Simulation summary

crystal & symmetry & method & elastic constant C44 [GPa] & Poisson's ratio (Hill average) & longitudinal speed of sound in a polycrystal [km/s] & transverse speed of sound in a polycrystal [km/s] & elastic Debye temperature [K] \\
\hline
SrAgGe3 & I4mm & PET-OMAD-S (machine-learned potential) & 27.65 & 0.351 & 3.765 & 1.803 & 217.3 \\